Q: What does LAK on r²SCAN geometries give for a Zn atom (bonded to 4 O; to 5 O without the defect; 2.13 Å from the defect) at an O vacancy holding one H (charge -1; as H on metal; the missing O was bonded to 1 Ga and 2 Zn; nearest metals Ga at 1.7 Å, Zn at 1.9 Å, Zn at 2.1 Å, Ga at 3.2 Å and Ga at 3.6 Å) in non-crystalline InGaZnO4 (remark: such values missed their lab check; a learned potential made the glass; it may ionize in a larger cell; metals trap two of the electrons, and in HSE06 such forms are almost never as stable as charge +1)?
A: The quadrupole coupling C_Q of ⁶⁷Zn is 14.8 MHz.